First-principles data

## amorphous In-Ga-Zn-O (In:Ga:Zn = 3:2:1), O atom (bonded to 2 In and 2 Ga at 1.92 to 2.30 Å), pristine, quenched model 8
HSE06 on r2SCAN geometries results
remark: such values missed their lab check; a learned potential made the glass
electric quadrupole coupling constant C_Q of the O-17 nucleus: 3.33 MHz

## amorphous Ga-Zn oxide (Ga:Zn = 2:1), O atom (bonded to 2 Ga and 1 Zn; 2.94 Å from the defect) at an O vacancy holding two H (charge +2; as one H on metal and a hydroxyl; the missing O was bonded to 2 Ga and 1 Zn; nearest metals Ga at 1.8 Å, Ga at 1.9 Å, Zn at 3.2 Å, Ga at 3.4 Å and Ga at 3.5 Å)
r²SCAN results
remark: such values missed their lab check; a learned potential made the glass
electric quadrupole coupling constant C_Q of the O-17 nucleus: 5.47 MHz
quadrupolar asymmetry parameter ηQ: 0.72

## a-In-Zn-O (cation ratio In:Zn = 1:2), O atom (bonded to 4 Zn at 1.95 to 2.02 Å), pristine, quenched model 4
r²SCAN results
remark: such values missed their lab check; a learned potential made the glass
electric quadrupole coupling constant C_Q of the O-17 nucleus: -2.44 MHz
quadrupolar asymmetry parameter ηQ: 0.76

## amorphous Ga-Zn oxide (Ga:Zn = 5:1), O atom (bonded to 3 Ga and 1 Zn at 1.87 to 2.23 Å), defect-free, quenched sample 7
HSE06 on r2SCAN geometries results
remark: such values missed their lab check; a learned potential made the glass
electric quadrupole coupling constant C_Q of the O-17 nucleus: 3.45 MHz

## amorphous In-Ga-Zn-O (In:Ga:Zn = 3:1:2), O atom (bonded to 3 In and 1 Zn; 2.90 Å from the defect) at an O vacancy with one H 4.0 Å away (charge -1; as H on metal; the missing O was bonded to 2 In and 2 Zn; the metals nearest to the vacant site are In at 1.3 Å, In at 1.7 Å, In at 2.8 Å, Zn at 3.8 Å and Ga at 3.8 Å)
LAK on r2SCAN geometries results
remark: such values missed their lab check; a learned potential made the glass; metals trap two of the electrons, and in HSE06 such forms are almost never as stable as charge +1; the sign means little, as η is near 1
electric quadrupole coupling constant C_Q of the O-17 nucleus: 3.10 MHz

## a-In-Zn-O (cation ratio In:Zn = 2:1), O atom (neighbours In at 2.13 Å (which has 6 O), In at 2.17 Å (6 O), In at 2.17 Å (5 O); 2.62 Å from the defect) at an O vacancy holding two H (charge 0; as two H on metals; the missing O was bonded to 2 In and 2 Zn; nearest metals Zn at 2.1 Å, In at 2.3 Å, In at 2.5 Å, In at 3.0 Å and Zn at 3.3 Å)
LAK on r2SCAN geometries results
remark: such values missed their lab check; a learned potential made the glass; includes a lasting rearrangement of the glass
electric quadrupole coupling constant C_Q of the O-17 nucleus: 2.53 MHz
quadrupolar asymmetry parameter ηQ: 0.56

## a-In-Ga-O (cation ratio In:Ga = 1:5), O atom (bonded to 1 In and 2 Ga; 2.80 Å from the defect) at interstitial H (charge -1; as H on metal; nearest metals Ga at 1.6 Å, Ga at 2.9 Å, In at 3.4 Å, In at 3.4 Å and Ga at 3.5 Å)
HSE06 on r2SCAN geometries results
remark: such values missed their lab check; a learned potential made the glass; usually not the lowest form at this charge
electric quadrupole coupling constant C_Q of the O-17 nucleus: 5.72 MHz

## a-In-Zn-O (cation ratio In:Zn = 1:5), O atom (bonded to 4 Zn; 3.05 Å from the defect) at an O vacancy (charge +2; the missing O was bonded to 4 Zn; nearest metals Zn at 2.2 Å, Zn at 2.2 Å, Zn at 2.3 Å, Zn at 2.6 Å and In at 2.9 Å)
HSE06 on r2SCAN geometries results
remark: such values missed their lab check; a learned potential made the glass
electric quadrupole coupling constant C_Q of the O-17 nucleus: 4.49 MHz